DFT results

According to r2SCAN+rVV10, neutral interstitial H in CsK₂ScP₂O₈ [No. 164] (28-atom cell) has a theoretical largest spacing between adjacent energy levels near the Fermi level of 5.017 eV and a theoretical energy of the lowest unoccupied state relative to the highest occupied state of 0.000 eV.